Computed values

Formula  Case  Functional  Remark  Ta–F distance in the transition state, breaking bond [angstrom]  ZPE correction to the forward barrier [eV]
TaF5* → TaF4* + F* on the Al-terminated Al3Ta(110) surface with 7.2 CH3/nm² preadsorbed  supercell area of 1.4 nm²  rev-vdW-DF2  the layer has a lower arrangement that the search missed; the saddle has no imaginary mode on a rigid slab; the layer rearranges into a lower form than its reference  2.58  -0.01